Computed values

With HSE06 on r2SCAN geometries, we obtain for an O atom (bonded to 1 In, 1 Ga and 1 Zn; 2.73 Å from the defect) at an O vacancy (charge +2; the missing O was bonded to 2 In, 1 Ga and 1 Zn; nearest metals Ga at 2.1 Å, In at 2.2 Å, In at 2.7 Å, Zn at 2.9 Å and Ga at 3.1 Å) in InGaZnO4 (amorphous, low density, 4.75 g/cm³) (remark: such values missed their lab check; a learned potential made the glass; includes a lasting rearrangement of the glass) a ¹⁷O quadrupolar coupling constant C_Q of 5.42 MHz.

With r2SCAN+rVV10, we obtain for the reaction N-H* + Hf(NMe2)4 → N-Hf(NMe2)3* + HNMe2 (Hf(NMe2)4 = tetrakis(dimethylamido)hafnium) at a full inhibitor layer of CF3COOH (bound by CF3COOH + NH2* → C2O2F3* + NH3; 3.4 per nm²), less one molecule per cell, on amorphous Si3N4 with 4.3 NH2 and 4.3 NH per nm² (1.16 nm² cell) (remark: one patch of a glass that a learned potential made; the slab has a lower form) a rTS(H–N), shortest of 4 reacting contacts of 1.01 Å, a longest reacting H–N bond distance in the transition-state structure, of 4 of 3.44 Å, a d_short(Hf-N) of the reacting pairs at the TS of 2.17 Å and a TS Hf···N distance, longer reacting contact of 2.81 Å.

With PBEsol ΔSCF on r2SCAN+rVV10 geometries, we obtain for a surface O atom (bonded to 3 Al, and to Hf of the adsorbate; 1.3 Å below the adsorbate-free surface's top heavy atom) beside the adsorbed product of the step O-H* + HfCl4 → O-HfCl3* + HCl on hydroxylated α-Al2O3(1-102) surface with 4.1 terminal and 4.1 bridging OH groups per nm² (coverage 0.82 per nm²) (remark: its lab check passed, but had no case like this; the product may have lower forms) an EB(O 1s) (adsorbate-free surface E_vac = 0, calibrated to one experimental line) of 536.02 eV and an O 1s binding energy shift relative to the substrate peak of 0.15 eV.

Calculations on the gas-phase reaction ZnMe(OEt) → Zn(OEt) + Me with CCSD(T)//PBE0-D3(BJ) (remark: the same calculation in ωB97M-V missed its lab check) yield a BDE_298 of 325.5 kJ/mol.

With r2SCAN+rVV10 on rescaled r2SCAN geometries, we obtain for one B atom captured by the Si monovacancy in NiSi in Pnma (B next to 6 Ni and 2 Si) (remark: not checked against measurements) a binding energy Eb between the vacancy and the B interstitial (zero-point vibrations omitted, positive if binding is favourable) of 2.55 eV and a B–vacancy binding energy (relative to interstitial B, positive for attraction, with r2SCAN ZPE correction) of 2.58 eV.

Calculations on the vacancy-Ga pair (v_Si–Ga_Si) in Si-I (charge -1, spin 1, about C3v symmetry, nucleus: Si with 4 Si at 2.36 to 2.37 Å, 3.97 Å from the atom with the most spin, mean of 6 alike) with hybrid DFT (HSE06) (remark: the isotropic part lacks core polarization) yield an isotropic part of the ²⁹Si hyperfine tensor of -11.9 MHz and an axial spin-dipolar term b of the ²⁹Si A-tensor (A∥ = a_iso + 2b) of -2.03 MHz.

With HSE06 ΔSCF on r2SCAN+rVV10 geometries, we obtain for an F atom (in a molecule with no bond to the surface; bonded to C; one of 6 alike) of intact adsorbed hexafluoroacetylacetone (enol) on OH-terminated α-cristobalite SiO2(101) bearing 4.9 single Si–OH groups per square nanometer (coverage 0.61 per nm²) (remark: not checked against measurements) a shift in fluorine 1s binding energy from that of fluorine bonded to carbon in Hhfac vapor at 1.35 Å from the neighboring heavy atom of 0.08 eV.

Calculations on a substrate-free (100) film of beta-Ga2O3 (C2/m) made up of 6 cationic layers (indexed on a 12.2 × 3.0 × 5.8 Å cell, 2×1 cell, with 4 HF taken up on each face per 35 Å² cell) with r2SCAN+rVV10 (remark: not checked against measurements) yield a γ_surf (mean of both faces, relative to the crystal and free HF at 0 K) of -0.79 J m-2, an energy relative to the bulk β (C2/m) phase and free HF at 0 K of -144.9 meV per cation and an energy of adsorption on the initially bare film, per HF (negative when energetically favoured) of -0.925 eV.

Calculations on the gas-phase reaction AlH2(acac) → AlH2 + acac (acac: acetylacetonate) with a collision-limit estimate on PBE0-D3(BJ) with Lindemann falloff (remark: not checked against measurements) yield a log10(k_max / s⁻¹) at 300 °C in 100 Pa N2, with k_max an upper bound on the rate constant of -30.5.

Calculations on a freestanding (100)-oriented monoclinic ZrO2 (P21/c) thin film with a thickness of 6 cation layers (bare) with r2SCAN+rVV10 (remark: not checked against measurements; the k-mesh can miss a band edge) yield an ionization energy averaged over both surfaces of 7.53 eV, an Eea averaged over the two sides of 3.59 eV and a computed band gap Eg (counting any surface states) of 3.94 eV.

Calculations on migration of the Ar interstitial in Rh in Fm-3m with RPBE on rescaled r2SCAN geometries (remark: not checked against measurements; the small cell strains the interstitial, raising its energy; the small cell strains the saddle, raising its energy) yield an Em (3D diffusion, without ZPE) of 0.51 eV and an energy barrier to diffusion in 3D with zero-point vibrational energy from r2SCAN of 0.49 eV.

With r2SCAN with spin–orbit coupling + Boltzmann transport, we obtain for LiAg2Al in Fm-3m (remark: the same calculation in r2SCAN missed its lab check) an electron mean free path λ at 295 K, from the ρλ product and the phonon-limited resistivity of 18.3 nm and a current-weighted average mean free path of electrons at 295 K of 19.1 nm.

Calculations on the reaction Ru(EtCp)2 → Ru(EtCp)* + EtCp* (Ru(EtCp)2 = bis(ethylcyclopentadienyl)ruthenium) at a full inhibitor layer of acetylacetone (enol) (bound by Hacac → C5H7O2* + ½ H2; 3.3 per nm²) on clean Mo(110) (1.54 nm² cell, gas at 10 Pa) with transition-state theory on optB88-vdW//r2SCAN+rVV10 (remark: not checked against measurements; a surface atom is drawn up, over an unknown barrier; from a constrained structure, not a true saddle; its electronic state is in doubt; with estimated vibrations) yield a decadic logarithm of the rate coefficient in s⁻¹ for reaction out of the adsorbed state at 250 °C of -45.7.

With ωB97M-V//ωB97X-D3(BJ), we obtain for the gas-phase dissociative electron attachment e⁻ + SnMe3(SiMe3) → SnMe2(SiMe3) + CH3⁻ (remark: not checked against measurements) a thermodynamic energy threshold E_thr at 0 K of 2.84 eV.

Calculations on the reaction C2H2(g) → C2H2* (addition to dangling bonds; one C atom bonds to each site) at two neighbouring atoms of a step's edge (bare Si and bare Si) on otherwise hydrogen-terminated 4H-SiC(000-1) surface with steps one bilayer high (2.62 nm² cell) with rev-vdW-DF2//r2SCAN+rVV10 (remark: not checked against measurements; a structure isn't fully relaxed; its electronic state is in doubt) yield a precursor-state adsorption energy before reaction (negative = bound) of -0.16 eV and an energy of reaction, from isolated reactants to product of -3.98 eV.

Calculations on polar orthorhombic (Pca21) ZrO2 with Gd on 12.5% of the cation sites and Ta on 12.5% of the cation sites (stress-free, one quasi-random Zr24Gd4Ta4O64 cell, uniform polarization reversal with oxygen crossing the cation planes, through Pbcm) with DFT (PBEsol) (remark: not checked against measurements) yield an energy barrier for polarization reversal of 120.4 meV per formula unit, an energy offset of the reversed-polarization state from the starting state, without dopant migration of 0.2 meV per formula unit and a spontaneous polarization Ps (half the switched charge along c) of 66.7 μC/cm2.

With LAK on r2SCAN geometries, we obtain for an O atom (bonded to 2 In, 1 Ga and 1 Zn; to 2 In and 1 Ga without the defect; 3.83 Å from the defect) at interstitial H (charge +1; as a hydroxyl; nearest metals Zn at 2.3 Å, In at 2.4 Å, Ga at 2.5 Å, Zn at 2.7 Å and In at 3.0 Å) in amorphous In-Ga-Zn oxide (In:Ga:Zn = 4:2:3) (remark: such values missed their lab check; a learned potential made the glass; includes a lasting rearrangement of the glass) a ¹⁷O quadrupolar coupling constant C_Q of -3.21 MHz.

Calculations on a B atom (bonded to 3 Cl, and to O of the surface) of intact adsorbed BCl3 on clean (-111) face of HfO2 in the monoclinic phase (coverage 0.76 per nm²) with PBEsol ΔSCF on r2SCAN+rVV10 geometries (remark: its lab check passed, but had no case like this) yield an EB(B 1s) (adsorbate-free surface E_vac = 0, calibrated to one experimental line) of 197.89 eV.

Calculations on gaseous BH2I (name: iodoborane) with ωB97M-V//ωB97X-D3(BJ) (remark: not checked against measurements) yield a vertical electron affinity of 0.30 eV, an adiabatic electron affinity of 0.50 eV and an anion VDE of 1.02 eV.

With DFT (r2SCAN), we obtain for a Ga atom (bonded to 4 O; 2.40 Å from the defect) at interstitial H (charge -1; as a hydroxyl; nearest metals Ga at 2.4 Å, Ga at 2.6 Å, Ga at 2.6 Å, Ga at 2.8 Å and Zn at 2.8 Å) in amorphous Ga-Zn oxide (Ga:Zn = 5:1) (remark: not checked against measurements; a learned potential made the glass; it may ionize in a larger cell; metals trap two of the electrons, and in HSE06 such forms are almost never as stable as charge +1; includes a lasting rearrangement of the glass; without the cell's charged background, about 0.2 eV higher per unit of positive charge; with the core hole its sign may differ) an initial-state Ga 1s core-level binding energy shift relative to the Ga average in the defect-free film of 0.21 eV and a Ga 1s binding energy shift in the initial-state approximation, relative to the same atom without the defect of 0.02 eV.

Calculations on La2O3 in P-3m1 (A-type structure, in shear on (0001) along [-12-10], other stresses relaxed) with DFT (r2SCAN) (remark: the structure may change to another form before the highest stress; the indices depend on the axes' setting, which may be turned 180° about c from the usual one) yield a lowest Christoffel eigenvalue ρv² over all propagation directions at 38.5% shear strain of 6.2 GPa.

With LAK on r2SCAN geometries, we obtain for an O atom (neighbours Ga at 1.82 Å (which has 4 O), Zn at 1.88 Å (4 O), Zn at 2.01 Å (4 O), Ga at 2.22 Å (5 O); 3.53 Å from the defect) at an O vacancy (charge +2; the missing O was bonded to 2 In and 2 Zn; nearest metals Zn at 1.8 Å, Zn at 2.1 Å, In at 2.3 Å, In at 2.7 Å and Ga at 3.3 Å) in In-Ga-Zn oxide (amorphous, 2:1:1 metal atomic ratio) (remark: such values missed their lab check; a learned potential made the glass; includes a lasting rearrangement of the glass; the sign means little, as η is near 1) a ¹⁷O quadrupolar coupling constant C_Q of -2.14 MHz and a η (EFG) of 0.96.

Calculations on the gas-phase dissociation In(NMe2)2⁺ → In(NMe2) + NMe2⁺ with ωB97M-V//ωB97X-D3(BJ) (remark: not checked against measurements; a ground state's spin is unsure; the ion is taken intact, though it has a lower isomer) yield a dissociation energy D_0 of 3.04 eV.

With r2SCAN+rVV10//rev-vdW-DF2, we obtain for SiHBr3(ads) → SiBr3(ads) + H(ads) on Si-terminated tetragonal MoSi2(112) (remark: the same calculation in rev-vdW-DF2 missed its lab check) a barrier height from the adsorbed reactant to the transition state of 0.47 eV and a saddle-point energy with respect to the gaseous reactant of -0.05 eV.